DFT results

transition-state theory on HSE06-D3(BJ)//r2SCAN+rVV10 gives the reaction Ru(PhEt)(Et-chd) → Ru(PhEt)* + Et-chd (Ru(PhEt)(Et-chd) = (1-ethyl-1,4-cyclohexadiene)(ethylbenzene)ruthenium) at a full inhibitor layer of trimethoxy(propyl)silane (bound by Si(nPr)(OMe)3 + H* → SiC5H13O2* + CH4O; 2.8 per nm²), less one molecule per cell, on amorphous SiO2 with 4.1 OH per nm² (1.45 nm² cell, gas at 10 Pa) (remark: not checked against measurements; no saddle was found; one patch of a glass that a learned potential made; the products lie above the transition state; the slab has a lower form; with estimated vibrations) a log10 of the net rate per site in s⁻¹, ignoring competing reactions (150 °C) of -25.0, a log10 of the net rate per site in s⁻¹, ignoring competing reactions (250 °C) of -19.4 and a log10 of the net rate per site in s⁻¹, ignoring competing reactions (350 °C) of -15.6.
transition-state theory on optB88-vdW//r2SCAN+rVV10 gives the reaction O-H* + GaMe3 → O-GaMe2* + CH4 (GaMe3 = trimethylgallium) on a-Al2O3 (7.2 OH/nm²) (A = 1.11 nm², P = 10 Pa) (remark: r2SCAN+rVV10 missed its lab check on sticking probabilities; includes a surface proton's move; one patch of a glass that a learned potential made; the slab has a lower form) a log10 of the net rate per site in s⁻¹, ignoring competing reactions (150 °C) of 4.4, a log10 of the net rate per site in s⁻¹, ignoring competing reactions (250 °C) of 4.3, a log10 of the net rate per site in s⁻¹, ignoring competing reactions (350 °C) of 4.3 and a log10 of the net rate per site in s⁻¹, ignoring competing reactions (450 °C) of 4.1.
transition-state theory on rev-vdW-DF2//r2SCAN+rVV10 gives the reaction O-H* + Mo(NMe2)4 → O-Mo(NMe2)3* + HNMe2 (Mo(NMe2)4 = tetrakis(dimethylamido)molybdenum) on amorphous TiO2 with 4.1 OH per nm² (1.46 nm² cell, gas at 10 Pa) (remark: this method missed its lab check on sticking probabilities; a lower path may exist; an electron probably moves on adsorption; one patch of a glass that a learned potential made) a log10 of the net rate per site in s⁻¹, ignoring competing reactions (150 °C) of 4.2, a log10 of the net rate per site in s⁻¹, ignoring competing reactions (250 °C) of 4.1, a log10 of the net rate per site in s⁻¹, ignoring competing reactions (350 °C) of 4.1 and a log10 of the net rate per site in s⁻¹, ignoring competing reactions (450 °C) of 3.9.
transition-state theory on r2SCAN+rVV10 gives the reaction Ru(EtCp)2 → Ru(EtCp)* + EtCp* (Ru(EtCp)2 = bis(ethylcyclopentadienyl)ruthenium) at a full inhibitor layer of aniline (bound by aniline → C6H6N* + ½ H2; 5.4 per nm²), less one molecule per cell, on bare Cu(111) (1.48 nm² cell, gas at 10 Pa) (remark: not checked against measurements; a surface atom is drawn up, over an unknown barrier; from a constrained structure, not a true saddle; the final products' energy is unknown; the top may be a constrained point on the way into the layer; with estimated vibrations) a log10 of the net rate per site in s⁻¹, ignoring competing reactions (150 °C) of -55.6, a log10 of the net rate per site in s⁻¹, ignoring competing reactions (250 °C) of -45.1 and a log10 of the net rate per site in s⁻¹, ignoring competing reactions (350 °C) of -37.9.
transition-state theory on r2SCAN+rVV10 predicts that the reaction O-H* + Ru(tmm)(CO)3 → O-Ru(CO)3(tmm·H)* (Ru(tmm)(CO)3 = tricarbonyl(trimethylenemethane)ruthenium) at a full inhibitor layer of butanethiol (bound by BuSH + OH* → C4H9S* + H2O; 3.3 per nm²) on a-HfO2 (6.7 OH/nm²) (A = 1.19 nm², P = 10 Pa) (remark: not checked against measurements; from a constrained structure, not a true saddle; one patch of a glass that a learned potential made; the product can fall back, so it assumes a further step that takes 1 s; the true top may be higher; with estimated vibrations) has a log10 of the net rate per site in s⁻¹, ignoring competing reactions (150 °C) of -25.7, a log10 of the net rate per site in s⁻¹, ignoring competing reactions (250 °C) of -23.5 and a log10 of the net rate per site in s⁻¹, ignoring competing reactions (350 °C) of -22.1.
transition-state theory on rev-vdW-DF2//r2SCAN+rVV10 predicts that the reaction O-H* + HfCp(OMe)3 → O-Hf(OMe)3* + CpH (HfCp(OMe)3 = (cyclopentadienyl)trimethoxohafnium) on β-Si3N4(0001) surface with OH and NH densities of 6.0 and 6.0 nm⁻², respectively (A = 1.50 nm², P = 10 Pa) (remark: this method missed its lab check on sticking probabilities; a higher saddle may lie on the way; the slab has a lower form; with estimated vibrations) has a log10 of the net rate per site in s⁻¹, ignoring competing reactions (150 °C) of -4.9, a log10 of the net rate per site in s⁻¹, ignoring competing reactions (250 °C) of -4.9, a log10 of the net rate per site in s⁻¹, ignoring competing reactions (350 °C) of -4.9 and a log10 of the net rate per site in s⁻¹, ignoring competing reactions (450 °C) of -4.8.
transition-state theory on rev-vdW-DF2//r2SCAN+rVV10 gives the reaction MoO2Cl2 → MoO2Cl2* (between the inhibitors) at a full inhibitor layer of butanethiol (bound by BuSH → C4H9S* + ½ H2; 5.7 per nm²), less one molecule per cell, on pristine Ru(0001) (A = 1.57 nm², P = 10 Pa) (remark: not checked against measurements; from a constrained structure, not a true saddle; the adsorbed precursor is ionized, so this holds only at about one per cell; the top may be a constrained point on the way into the layer; with estimated vibrations) a log10 of the net rate per site in s⁻¹, ignoring competing reactions (250 °C) of 1.3, a log10 of the net rate per site in s⁻¹, ignoring competing reactions (400 °C) of 0.9 and a log10 of the net rate per site in s⁻¹, ignoring competing reactions (550 °C) of 0.6.
transition-state theory on optB88-vdW//r2SCAN+rVV10 predicts that the reaction MoOF4 → MoF4* + O* on clean (100)-oriented TiN surface (A = 1.16 nm², P = 10 Pa) (remark: r2SCAN+rVV10 missed its lab check on sticking probabilities; the product can fall back, so it assumes a further step that takes 1 s; with estimated vibrations) has a log10 of the net rate per site in s⁻¹, ignoring competing reactions (150 °C) of -11.1, a log10 of the net rate per site in s⁻¹, ignoring competing reactions (250 °C) of -8.7, a log10 of the net rate per site in s⁻¹, ignoring competing reactions (350 °C) of -7.4 and a log10 of the net rate per site in s⁻¹, ignoring competing reactions (450 °C) of -6.4.
transition-state theory on optB88-vdW//r2SCAN+rVV10 predicts that the reaction Si(nPr)(OMe)3 → Si(nPr)(OMe)2* + OMe* (Si(nPr)(OMe)3 = trimethoxy(propyl)silane) on pristine Mo(110) (A = 1.12 nm², P = 10 Pa) (remark: r2SCAN+rVV10 missed its lab check on sticking probabilities; a lower path may exist; the adsorbed molecule has a nearly broken bond) has a log10 of the net rate per site in s⁻¹, ignoring competing reactions (150 °C) of 4.3, a log10 of the net rate per site in s⁻¹, ignoring competing reactions (250 °C) of 4.3, a log10 of the net rate per site in s⁻¹, ignoring competing reactions (350 °C) of 4.2 and a log10 of the net rate per site in s⁻¹, ignoring competing reactions (450 °C) of 2.8.
transition-state theory on rev-vdW-DF2//r2SCAN+rVV10 predicts that the reaction C5H7O2* + H2 → Hacac + H* at a full inhibitor layer of acetylacetone (enol) (bound by Hacac + OH* → C5H7O2* + H2O; 3.0 per nm²) on monoclinic ZrO2(-111), hydroxylated (4.5 bridging OH per nm²) (A = 1.33 nm², P = 10 Pa) (remark: r2SCAN+rVV10 missed its lab check on layers' densities and losses; the loss may only thin the layer) has a log10 of the net rate per site in s⁻¹, ignoring competing reactions (150 °C) of -23.8, a log10 of the net rate per site in s⁻¹, ignoring competing reactions (250 °C) of -18.6, a log10 of the net rate per site in s⁻¹, ignoring competing reactions (350 °C) of -15.1 and a log10 of the net rate per site in s⁻¹, ignoring competing reactions (450 °C) of -12.6.
transition-state theory on r2SCAN+rVV10 predicts that the reaction Si2Cl6 → Si(SiCl3)Cl2* + Cl* at a full inhibitor layer of (dimethylamino)trimethylsilane (bound by SiMe3(NMe2) → SiC5H14N* + ½ H2; 2.0 per nm²) on pristine W(110) (A = 1.48 nm², P = 10 Pa) (remark: not checked against measurements; from a constrained structure, not a true saddle; other bonds change too; the inhibitors move aside, over an unknown barrier; the top may be a constrained point on the way into the layer; with estimated vibrations) has a log10 of the net rate per site in s⁻¹, ignoring competing reactions (250 °C) of -6.5, a log10 of the net rate per site in s⁻¹, ignoring competing reactions (400 °C) of -5.2 and a log10 of the net rate per site in s⁻¹, ignoring competing reactions (550 °C) of -4.4.